At the DFT-PBE level, Mg$_2$Hg$_3$Zn$_3$S$_8$ (P3m1) shows a calculated minimum direct band gap of 0.431 eV.
At the HSEsol level, InScO$_3$ (C2/m) (external pressure of 10 GPa) shows a calculated minimum direct band gap of 4.867 eV.
According to DFT-HSE06, YSc$_2$In$_3$N$_6$ (C2) has a calculated minimum direct band gap of 2.831 eV.
At the PBE+U level, Cu$_2$GaInO$_4$ (P-3m1) shows a calculated minimum direct band gap of 1.686 eV.